DFT results

Calculations on RhAgRb2F6 (Fm-3m, no. 225) (at the lattice parameters of Cs2AgRhF6) with r2SCAN yield a mean nearest-neighbour distance of 2.273 Å and an avg. NN distance at the Rb site (12 neighbors) of 3.134 Å.
With r2SCAN, we obtain for L21 SnPd2Hf (under biaxial strain of +1.6% in the (001) plane, other dimensions fixed) a mean nearest-neighbour distance of 2.871 Å, a minimum first-shell coordination distance d_min of Hf of 2.871 Å and a maximum first-shell bond length around hafnium of 2.871 Å.
Calculations on Au2MgSiSe2Te2 (C2) (on the lattice of Au2CdSiSe2Te2) with PBEsol yield a mean nearest-neighbour distance of 2.485 Å and an avg. NN distance at the Mg site (4 neighbors) of 2.791 Å.
Calculations on SnCd4Te5 (I4/mmm, no. 139) (at the lattice parameters of Ca4SnTe5) with r2SCAN yield a mean nearest-neighbour distance of 3.142 Å and an avg. NN distance at the Cd site (6 neighbors) of 3.190 Å.